Crystal  Symmetry  Theory  Remark  r2SCAN orbital moment on the atom with the largest magnetic moment [Bohr magnetons]
FeTaC  P4/mmm, tetragonal  r2SCAN with spin-orbit coupling in second variation  -  0.143
PtPd2Fe3  P4/mmm, tetragonal  r2SCAN with spin-orbit coupling in second variation  -  0.054
cobalt(II) telluride  P4/nmm, tetragonal  r2SCAN with spin-orbit coupling in second variation  -  0.100
CrGeI4  P2/m, monoclinic  r2SCAN with spin-orbit coupling in second variation  hardly tested for such a crystal  0.021
ThFe2Al3  Cmmm  r2SCAN with spin-orbit coupling in second variation  -  0.075
PtNiFe2  P4/mmm, tetragonal  r2SCAN with spin-orbit coupling in second variation  -  0.054
Ni2Fe3Th  P6/mmm, hexagonal  r2SCAN with spin-orbit coupling in second variation  -  0.039
Fe4WSiB2  I4/mcm, tetragonal  r2SCAN with spin-orbit coupling in second variation  -  0.074
Pt4CoFe2Mn  P4/mmm, tetragonal  r2SCAN with spin-orbit coupling in second variation  -  0.026
Pt2FeMn  P4/mmm, tetragonal  r2SCAN with spin-orbit coupling in second variation  -  0.022
IrCo19Y4  Immm, orthorhombic  r2SCAN with spin-orbit coupling in second variation  -  0.096
TaFe4Si  P63mc  r2SCAN with spin-orbit coupling in second variation  -  0.075
OsFeY  P4_122, tetragonal  r2SCAN with spin-orbit coupling in second variation  -  0.080
Ni4Fe  I4/m, tetragonal  r2SCAN with spin-orbit coupling in second variation  -  0.047
MnLaC  P4/nmm, tetragonal  r2SCAN with spin-orbit coupling in second variation  -  0.015
Al3FeTa2  P6_3/mmc, hexagonal  r2SCAN with spin-orbit coupling in second variation  -  0.114
GaIr4FeMn6  I-4m2, tetragonal  r2SCAN with spin-orbit coupling in second variation  -  0.042
MnPo2  P-3m1, trigonal  r2SCAN with spin-orbit coupling in second variation  -  0.134
Fe6Si2B  P-62m, hexagonal  r2SCAN with spin-orbit coupling in second variation  -  0.043
Fe8TaZrHf2  P3m1, trigonal  r2SCAN with spin-orbit coupling in second variation  -  0.057
VPo2  C2/m, monoclinic  r2SCAN with spin-orbit coupling in second variation  -  0.054
Al2Mn5W  P4/mmm, tetragonal  r2SCAN with spin-orbit coupling in second variation  -  -0.001
GaIrMn2  I-4m2, tetragonal  r2SCAN with spin-orbit coupling in second variation  -  0.038
Mn2TaV3Sb2Te4  P-3m1  r2SCAN with spin-orbit coupling in second variation  -  0.036
HfFe  Cmcm  r2SCAN with spin-orbit coupling in second variation  -  0.054
ZnFe  P4/mmm, tetragonal  r2SCAN with spin-orbit coupling in second variation  -  0.053
Mn5Ir3  Cmmm  r2SCAN with spin-orbit coupling in second variation  -  0.033
NiFe2  I4/mmm, tetragonal  r2SCAN with spin-orbit coupling in second variation  -  0.044
FeMnTa4  P4/nmm, tetragonal  r2SCAN with spin-orbit coupling in second variation  -  0.012
GaIrOsMn5  Pmm2, orthorhombic  r2SCAN with spin-orbit coupling in second variation  -  0.029
MnFe4  Fmmm  r2SCAN with spin-orbit coupling in second variation  -  0.000
Mn6Zn2CN  P4/mmm  r2SCAN with spin-orbit coupling in second variation  -  0.005